Compound; System; Method; Remark; Result
(2×1) Si(100) with one chlorine atom chemisorbed on each atom of the surface dimers; "etch step (*Si)2(*SiCl)SiCl + HCl(g) → (*Si)(*SiCl)SiCl2 + *SiH (HCl breaking the Si-Si back bond; doped with As; As in place of a subsurface Si, two bonds from the site), cell area 1.18 nm²"; r2SCAN+rVV10; "a state is metallic, and so sensitive to the k-mesh; for very heavy doping, and the dopant's effect is uncertain by about 0.1 eV; other bonds change too; the product probably lies well above its usual form"; ZPE correction to the reaction energy (separated reactants → product) 0.07 eV
clean Ni(100); etch step Cl2(g) → 2 Cl (each on 4 Ni) (Cl2 breaking its Cl-Cl bond), 0.96 nm² supercell; r2SCAN+rVV10; -; zero-point energy correction to the reaction energy, from separated reactants to product 0.02 eV
Si52N56H16 supercell representing Si-rich amorphous SiN:H with 13 at% H; reaction Si-H + H2 → Si-H + H2 of one molecule with one Si-H bond, at one 1.49 Å bond picked for a low transition state, with the attacked Si bonded to 1 H, 2 N and 1 Si, and the leaving H to 1 Si; r2SCAN+rVV10; "the glass is a bond-switching model; an exchange, so it measures only a rearrangement of the glass"; change in zero-point energy on reaction, from the free gas and the empty glass to the reacted glass and the free by-product 0.00 eV
bare (110)-oriented GaAs substrate; "etch step (*As)2(*AsF)GaF → the surface without it + GaF(g) (GaF leaving; once the site has reacted with 1 F2), cell area 1.35 nm²"; r2SCAN+rVV10; -; ZPE correction to the reaction energy, separated products -0.06 eV
SnO2 (amorphous); reaction Sn-O + HCl → Sn-Cl + H-O of one molecule with one Sn-O bond, for cleavage of one 2.05 Å bond selected for a low transition-state energy, where the attacked Sn has 5 O neighbors and the departing O has 3 Sn neighbors, with angles of 106° and 126° to the bond at that O; r2SCAN+rVV10; "a learned potential made the glass; other bonds change too; the molecule falls apart with no barrier; the attacked bond doesn't fully break"; ZPE(products) − ZPE(free reactant molecule) − ZPE(empty glass) 0.17 eV
bare surface of noncrystalline InGaZnO4; etch step F2(g) → F (on 1 O) + F (on 2 Zn) (F2 breaking its F-F bond), cell area 1.16 nm²; r2SCAN+rVV10; "a lower product lies off this path; one patch of a glass that a learned potential made"; ZPE correction to the reaction energy (separated reactants → product) 0.03 eV
GaP (110) surface, no adsorbates; "etch step (*F)(*PF)GaF2 → the surface without it + GaF3(g) (GaF3 leaving; once the site has reacted with 3 F2), 1.25 nm² supercell"; r2SCAN+rVV10; -; ZPE correction to ΔEr to the separated products -0.04 eV
pristine rutile TiO2(110); ligand transfer O* + PCl3 → O-PCl2* + Cl*, which hands Cl to a top Ti atom (originally bonded to 5 O), 1.15 nm² supercell; r2SCAN+rVV10; "its electronic state is in doubt; other bonds change too; sensitive to the slab's thickness"; zero-point energy correction to the reaction energy, from separated reactants to product 0.12 eV
Si0.5Ge0.5(100)-(2×1), with one F on each dimer atom; etch step H(g) → H (on the site's neighbour Si), with the surface's Ge-Si parted (the first reaction of H• near the Si-Si back bond of (*GeF)(*Si)2SiF), near the site: one Si that starts bonded to Si at 2.35, Ge at 2.40, Ge at 2.40 and Ge at 2.40 Å, 1.22 nm² cell; r2SCAN+rVV10; one random arrangement of the alloy; ZPE correction to the reaction energy (separated reactants → product) 0.18 eV
amorphous Si3N4 surface with 4.3 F/nm² and 4.3 NH/nm²; "etch step (*N)SiF3 + HF(g) + H2O(g) → *NH + H2O(g) + SiF4(g) (HF breaking the last Si-N back bond, with H2O as the proton's relay; once the site has reacted with 2 HF), Si center with bond distances of 1.57, 1.57 and 1.58 Å to F and 1.68 Å to N before reaction, 1.68 Å bond cleaved, 1.16 nm² simulation cell"; r2SCAN+rVV10; "its edge-sharing tetrahedra may be unusually reactive; one patch of a glass that a learned potential made; one site of one small amorphous model; the reference surface relaxed to a lower form; the surface is metastable, as it has a lower form"; vibrational zero-point energy of the separated products relative to that of the separated reactants 0.08 eV
Ge(110), with one H on each top Ge atom; etch step (*Ge)(*GeH)2Ge• + XeF2(g) → (*Ge)(*GeH)2GeF + XeF(g) (the dangling bond taking F from XeF2), 1.36 nm² cell; r2SCAN+rVV10; other bonds change too; vibrational zero-point energy of the separated products relative to that of the separated reactants -0.02 eV